r²SCAN+D3(BJ) gives a 2D sheet of P-copper tungsten sulfide (4 monolayers) a cleavage energy of 0.35 J/m2.
TPSS gives S on the N site (next to 4 Ge) in Ge5SiN8 [R-3m] (substituted fraction x = 1/16) a computed gap between filled and empty levels of 0.000 eV.
DFT (PBE) predicts that Bi2NiPd [P-3m1] (remark: doubtful: it includes the strain energy of another functional's geometry) has a formation energy of -0.03 eV/atom.
PET-OMAD-S (machine-learned potential) gives Al8Y3La [P-4m2] a shear modulus (Hill average) of 49.92 GPa, a Young's modulus (Hill average) of 121.6 GPa, a highest zone-centre vibration of the computed cell of 363.4 cm⁻¹, an energy of mixing from YAl2 and LaAl2 in the Fd-3m structure of 15.64 meV/atom, a Poisson's ratio (Hill average) of 0.218 and a longitudinal speed of sound in a polycrystal of 5.709 km/s.
SevenNet-l3i5 (machine-learned potential) predicts that PbSnBa2O6 [I4/m] has a highest zone-centre vibration of the computed cell of 623.4 cm⁻¹.
In the lab, SiO2 (amorphous) shows an ionisation energy of 9.4 eV. DFT (r2SCAN) predicts that the (110) face of orthorhombic tridymite (silica) [C2221] (13.0 Å thin film) has an ionization potential of 7.24 eV.
DFT (PBE) predicts that a neutral Ru-site vacancy in Al2NiRu [P4/mmm] (32-atom host supercell) has a mean outward shift of the defect site's first shell of neighbours of -0.022 Å and a largest shift of a host atom of 0.048 Å.
revTPSS predicts that Au on the Ni site in NiCo2Fe3 [P4/mmm] (substituted fraction x = 1/4) has a density of states within about 0.4 eV of the Fermi level of 0.791 states/eV per atom, a spin polarisation near the Fermi level of -56.89 % and a largest spin moment on one atom of 2.798 μB.